First-principles data

* Pd8Cu3 (space group C2/m): MEAM (force field) GH 41.26 GPa, modulus of elasticity (Hill average) 115.2 GPa, polycrystalline Poisson's ratio ν (Hill average) 0.396, longitudinal sound velocity vl (polycrystalline) 4.566 km s⁻¹, transverse elastic wave velocity in the polycrystal 1.895 km s⁻¹, Debye temperature (elastic) 266.8 K
* Zr2Zn3 (space group Fdd2): PET-OMat-S (machine-learned potential) GH 48.95 GPa, modulus of elasticity (Hill average) 126.6 GPa, polycrystalline Poisson's ratio ν (Hill average) 0.293, longitudinal sound velocity vl (polycrystalline) 4.891 km s⁻¹, transverse elastic wave velocity in the polycrystal 2.647 km s⁻¹, Debye temperature (elastic) 335.6 K
* Al2Ga4NP3As2 (space group Pm): GFN1-xTB (tight binding) GH 34.94 GPa, modulus of elasticity (Hill average) 89.44 GPa, max. Γ phonon freq. (computed cell) 475.4 1/cm, alloy formation enthalpy from the Pm parent compounds Ga6NP3As2 and Al6NP3As2 -38.02 meV per atom, polycrystalline Poisson's ratio ν (Hill average) 0.280, Vickers hardness HV from an empirical formula 5.276 GPa
* Ga3AlP3As (space group Pm): GGA-PBEsol GH 47.73 GPa, modulus of elasticity (Hill average) 119.7 GPa, polycrystalline Poisson's ratio ν (Hill average) 0.254, Vickers hardness HV from an empirical formula 7.207 GPa, longitudinal sound velocity vl (polycrystalline) 5.991 km s⁻¹, transverse elastic wave velocity in the polycrystal 3.440 km s⁻¹
* ZrSi3S8 (space group P-3m1): r²SCAN+D3(BJ) GH 26.80 GPa, modulus of elasticity (Hill average) 66.34 GPa, elastic tensor component C11 167.0 GPa, elastic tensor component C12 48.39 GPa, elastic tensor component C13 7.61 GPa, elastic tensor component C33 35.07 GPa
* CoNi3 (space group P4/mmm): PET-OMat-S (machine-learned potential) GH 96.23 GPa, modulus of elasticity (Hill average) 248.3 GPa, elastic tensor component C11 363.9 GPa, elastic tensor component C12 78.86 GPa, elastic tensor component C13 153.6 GPa, elastic tensor component C33 276.7 GPa
* Hf5Te4Se4 (space group C2/m): MACE-MPA-0 (machine-learned potential) GH 29.58 GPa, modulus of elasticity (Hill average) 74.22 GPa, max. Γ phonon freq. (computed cell) 179.1 1/cm, alloy formation enthalpy from the C2/m parent compounds Hf5Te8 and Hf5Se8 18.15 meV per atom, polycrystalline Poisson's ratio ν (Hill average) 0.255, longitudinal sound velocity vl (polycrystalline) 3.275 km s⁻¹
* Pd11PtAl4 (space group Amm2): EAM (force field) (remark: doubtful) GH 46.29 GPa, modulus of elasticity (Hill average) 125.7 GPa, max. Γ phonon freq. (computed cell) 295.7 1/cm, alloy formation enthalpy from the P4/mbm parent compounds Pt3Al and Pd3Al 9.508 meV per atom, polycrystalline Poisson's ratio ν (Hill average) 0.358, longitudinal sound velocity vl (polycrystalline) 4.544 km s⁻¹
* Mg6InAl (space group P4/mmm): PET-MAD-S 1.6 (machine-learned potential) GH 25.31 GPa, modulus of elasticity (Hill average) 63.71 GPa, elastic tensor component C11 70.74 GPa, elastic tensor component C12 30.37 GPa, elastic tensor component C13 30.10 GPa, elastic tensor component C33 73.23 GPa
* Ca4PdAu2Ag (space group R-3m): PET-OMat-S (machine-learned potential) GH 18.15 GPa, modulus of elasticity (Hill average) 48.21 GPa, elastic tensor component C11 71.47 GPa, elastic tensor component C12 35.75 GPa, elastic tensor component C13 32.29 GPa, elastic tensor component C33 77.08 GPa
* Ni4Au2Cu3 (space group C2/m): EAM (force field) GH 38.11 GPa, modulus of elasticity (Hill average) 102.8 GPa, max. Γ phonon freq. (computed cell) 242.3 1/cm, polycrystalline Poisson's ratio ν (Hill average) 0.349, longitudinal sound velocity vl (polycrystalline) 3.686 km s⁻¹, transverse elastic wave velocity in the polycrystal 1.774 km s⁻¹
* Rb4K2AsP (space group C2/m): MACE-MPA-0 (machine-learned potential) GH 7.61 GPa, modulus of elasticity (Hill average) 19.43 GPa, max. Γ phonon freq. (computed cell) 163.5 1/cm, alloy formation enthalpy from the P63/mmc parent compounds Rb2KAs and Rb2KP 0.392 meV per atom, polycrystalline Poisson's ratio ν (Hill average) 0.277, longitudinal sound velocity vl (polycrystalline) 3.018 km s⁻¹
* BaSrNiF6 (space group P3m1): r²SCAN GH 36.17 GPa, modulus of elasticity (Hill average) 95.03 GPa, max. atomic spin moment ms 1.742 μB, polycrystalline Poisson's ratio ν (Hill average) 0.314, longitudinal sound velocity vl (polycrystalline) 4.950 km s⁻¹, transverse elastic wave velocity in the polycrystal 2.579 km s⁻¹
* MoWNi8 (space group P2/m): PET-OMat-S (machine-learned potential) GH 59.57 GPa, modulus of elasticity (Hill average) 162.8 GPa, max. Γ phonon freq. (computed cell) 295.5 1/cm, polycrystalline Poisson's ratio ν (Hill average) 0.367, longitudinal sound velocity vl (polycrystalline) 5.234 km s⁻¹, transverse elastic wave velocity in the polycrystal 2.401 km s⁻¹
* CsTl2NbTe3Se (space group Cm): PET-OMat-S (machine-learned potential) GH 5.62 GPa, modulus of elasticity (Hill average) 14.71 GPa, max. Γ phonon freq. (computed cell) 303.0 1/cm, alloy formation enthalpy from the I-42m parent compounds CsTl2NbTe4 and CsTl2NbSe4 -5.682 meV per atom, polycrystalline Poisson's ratio ν (Hill average) 0.310, longitudinal sound velocity vl (polycrystalline) 1.899 km s⁻¹
* Fe4Pt5Ni (space group P4/mmm): PET-OMat-S (machine-learned potential) GH 133.5 GPa, modulus of elasticity (Hill average) 340.9 GPa, elastic tensor component C11 492.8 GPa, elastic tensor component C12 116.4 GPa, elastic tensor component C13 187.7 GPa, elastic tensor component C33 331.0 GPa
* Li4SnSiS6 (space group P1): SevenNet-0 (machine-learned potential) GH 12.25 GPa, modulus of elasticity (Hill average) 31.99 GPa, max. Γ phonon freq. (computed cell) 531.1 1/cm, alloy formation enthalpy from the Cc parent compounds Li2SiS3 and Li2SnS3 1.111 meV per atom, polycrystalline Poisson's ratio ν (Hill average) 0.306, longitudinal sound velocity vl (polycrystalline) 4.300 km s⁻¹
* Zr8Ni2AlGa (space group P422): MACE-MPA-0 (machine-learned potential) GH 34.66 GPa, modulus of elasticity (Hill average) 93.99 GPa, max. Γ phonon freq. (computed cell) 258.4 1/cm, alloy formation enthalpy from the P4/mcc parent compounds Zr4NiAl and Zr4NiGa -4.184 meV per atom, polycrystalline Poisson's ratio ν (Hill average) 0.356, longitudinal sound velocity vl (polycrystalline) 4.828 km s⁻¹
* RhCoZnAl (space group F-43m): SevenNet-l3i5 (machine-learned potential) GH 55.39 GPa, modulus of elasticity (Hill average) 152.1 GPa, elastic tensor component C11 246.6 GPa, elastic tensor component C12 175.2 GPa, elastic tensor component C44 74.34 GPa, polycrystalline Poisson's ratio ν (Hill average) 0.373
* Hf2ZrTi7Zn10 (space group I4mm): PET-OMat-S (machine-learned potential) GH 47.62 GPa, modulus of elasticity (Hill average) 125.0 GPa, max. Γ phonon freq. (computed cell) 285.3 1/cm, alloy formation enthalpy from the P4/mmm parent compounds HfZr4Zn5 and HfTi4Zn5 3.457 meV per atom, polycrystalline Poisson's ratio ν (Hill average) 0.313, longitudinal sound velocity vl (polycrystalline) 4.896 km s⁻¹
* Fe5Pt4Ni7 (space group Pmmm): MACE-MPA-0 (machine-learned potential) GH 91.62 GPa, modulus of elasticity (Hill average) 238.8 GPa, polycrystalline Poisson's ratio ν (Hill average) 0.304
* Pt2AuZn6 (space group C2/m): MACE-MPA-0 (machine-learned potential) GH 34.36 GPa, modulus of elasticity (Hill average) 93.62 GPa, polycrystalline Poisson's ratio ν (Hill average) 0.362, longitudinal sound velocity vl (polycrystalline) 3.621 km s⁻¹, transverse elastic wave velocity in the polycrystal 1.682 km s⁻¹, Debye temperature (elastic) 229.3 K
* Sb2Te5 (space group C2/m): rVV10 GH 8.08 GPa, modulus of elasticity (Hill average) 20.78 GPa, polycrystalline Poisson's ratio ν (Hill average) 0.286
* Ga2ScIn3N6 (space group P1): PET-OMat-S (machine-learned potential) GH 62.19 GPa, modulus of elasticity (Hill average) 161.5 GPa, max. Γ phonon freq. (computed cell) 602.9 1/cm, alloy formation enthalpy from the Imm2 parent compounds GaIn2N3 and GaSc2N3 3.626 meV per atom, polycrystalline Poisson's ratio ν (Hill average) 0.299, longitudinal sound velocity vl (polycrystalline) 6.050 km s⁻¹
* Ba3Pd3Cu (space group C2/m): MACE-MPA-0 (machine-learned potential) GH 14.22 GPa, modulus of elasticity (Hill average) 36.84 GPa, polycrystalline Poisson's ratio ν (Hill average) 0.295, longitudinal sound velocity vl (polycrystalline) 2.761 km s⁻¹, transverse elastic wave velocity in the polycrystal 1.489 km s⁻¹, Debye temperature (elastic) 160.4 K
* HgZn2SSe2 (space group P1): HSE06 GH 25.34 GPa, modulus of elasticity (Hill average) 66.78 GPa, polycrystalline Poisson's ratio ν (Hill average) 0.318, longitudinal sound velocity vl (polycrystalline) 3.963 km s⁻¹, transverse elastic wave velocity in the polycrystal 2.048 km s⁻¹, Debye temperature (elastic) 237.0 K
* Cu3AgGe2S6 (space group P1): PET-OMAD-S (machine-learned potential) GH 24.46 GPa, modulus of elasticity (Hill average) 66.38 GPa, max. Γ phonon freq. (computed cell) 396.0 1/cm, alloy formation enthalpy from the Imm2 parent compounds Cu2GeS3 and Ag2GeS3 7.099 meV per atom, polycrystalline Poisson's ratio ν (Hill average) 0.357, longitudinal sound velocity vl (polycrystalline) 4.841 km s⁻¹
* Hg3Zn2Se2Te3 (space group Cm): PET-OMAD-S (machine-learned potential) GH 16.49 GPa, modulus of elasticity (Hill average) 44.24 GPa, polycrystalline Poisson's ratio ν (Hill average) 0.341, longitudinal sound velocity vl (polycrystalline) 3.075 km s⁻¹, transverse elastic wave velocity in the polycrystal 1.509 km s⁻¹, Debye temperature (elastic) 163.8 K
* MgZrZnSn (space group P-1): PET-MAD-S 1.6 (machine-learned potential) GH 43.82 GPa, modulus of elasticity (Hill average) 110.6 GPa, polycrystalline Poisson's ratio ν (Hill average) 0.262, longitudinal sound velocity vl (polycrystalline) 4.644 km s⁻¹, transverse elastic wave velocity in the polycrystal 2.637 km s⁻¹, Debye temperature (elastic) 323.0 K
* ZrSnSe4 (space group Imm2): rVV10 GH 12.06 GPa, modulus of elasticity (Hill average) 31.66 GPa, polycrystalline Poisson's ratio ν (Hill average) 0.313
* Cd5STeSe3 (space group Pm): PET-OMat-S (machine-learned potential) GH 15.31 GPa, modulus of elasticity (Hill average) 41.08 GPa, max. Γ phonon freq. (computed cell) 255.2 1/cm, alloy formation enthalpy from the Cm parent compounds Cd5STe4 and Cd5SSe4 5.929 meV per atom, polycrystalline Poisson's ratio ν (Hill average) 0.342, longitudinal sound velocity vl (polycrystalline) 3.484 km s⁻¹
* PdPt3Se8 (space group R-3): GGA-PBEsol (remark: doubtful: differences from other cells or methods may come from unequal k-meshes, smearings or other settings) GH 34.53 GPa, modulus of elasticity (Hill average) 94.72 GPa, elastic tensor component C11 168.1 GPa, elastic tensor component C12 102.1 GPa, elastic tensor component C13 99.13 GPa, elastic tensor component C33 168.8 GPa